Computed values

crystal & system & functional & remark & result \\
\hline
model ruthenium native oxide, disordered RuO$_{2}$ on Ru(0001), OH density 3.8 per nm² & reaction hexyne → C6H10* (in which its C bonds to the surface's O; hexyne = 3-hexyne), A = 1.57 nm² per cell & r²SCAN+rVV10 & one patch of a glass that a learned potential made & C-O distance at the transition state (a bond that the reaction forms, shorter of two) 2.05 Å; C-O distance at the transition state (a bond that the reaction forms, longer of two) 2.30 Å; lower limit on the imaginary-mode wavenumber at the TS 231 cm^-1 \\
amorphous HfO$_{2}$ surface with an OH density of 6.7 nm⁻² & reaction acetone → acetone* (bound by its C and its O), A = 1.19 nm² per cell & r²SCAN+rVV10 & one patch of a glass that a learned potential made & d$_{TS}$(C–O) of the bond formed in the reaction 1.78 angstrom; d$_{TS}$(O–Hf) of the bond formed in the reaction 2.11 angstrom; lower limit on the imaginary-mode wavenumber at the TS 206 cm^-1 \\
bare TiN(100) & reaction C7H5O2* → C7H5O* + O* at a full inhibitor layer of benzoic acid (bound by PhCOOH → C7H5O2* + ½ H2; 5.6 per nm²), 1.78 nm² cell & r²SCAN+rVV10 & - & C–O separation at the saddle point for the bond that breaks 1.95 angstrom; lower limit on the imaginary-mode wavenumber at the TS 259 cm^-1; ZPE correction to E$_{a}$ -0.08 eV \\